First-principles data

According to r²SCAN, Ti2FeCu in P4/mmm, No. 123 has a formation energy of -0.1 eV per atom. At the DFT-LDA level, MgBeSi2As4 in I-4, No. 82 shows a volume of 21 Å³ per atom. At the GGA-PBEsol level, VMoTaO6 in P42nm (remark: not the ground state; doubtful) shows a formation energy of -2.4 eV per atom. According to BLYP, NdRh6Ge4 in P-6m2, No. 187 has a density of states within about 0.4 eV of the Fermi level of 0.432 states/eV per atom. At the GW (G0W0@PBEsol) level, C18Br6 in Fdd2 shows a calculated band gap of 2.6 eV. According to r2SCAN+D3(BJ), SO3 in P-42_1c, No. 114 has a mean electron effective mass of 0.78 electron masses. According to GGA-PBEsol, LiLu2NbO6 in P2_1/c, No. 14 has a shear modulus (Hill average) of 59.54 GPa, a Young's modulus (Hill average) of 149.6 GPa, a Poisson's ratio (Hill average) of 0.256, a longitudinal speed of sound in a polycrystal of 4.782 km/s and a transverse speed of sound in a polycrystal of 2.738 km/s. At the rSCAN level, CoAg in R-3m (no spin) shows a density of states within about 0.4 eV of the Fermi level of 1.970 states/eV per atom. At the PBEsol+D3(BJ) level, PbCd3S4 in Pm, No. 6 (remark: doubtful: it includes the strain energy of another functional's geometry) shows a formation energy of -0.5 eV per atom. According to GGA-PBEsol, ordered Hg0.75Zn0.25Se0.75Te0.25 in Pmm2, No. 25 has a shear modulus (Hill average) of 16.25 GPa, a Young's modulus (Hill average) of 44.08 GPa, a Poisson's ratio (Hill average) of 0.356, a longitudinal speed of sound in a polycrystal of 3.122 km/s, a transverse speed of sound in a polycrystal of 1.474 km/s and an elastic Debye temperature of 161.4 K. According to rev-vdW-DF2, PdSe6Br2 in P-1, No. 2 has a bulk modulus of 21 GPa. At the GGA-PBEsol level, La2Sc4Bi2S in Cm, No. 8 shows a formation energy of -0.8 eV per atom.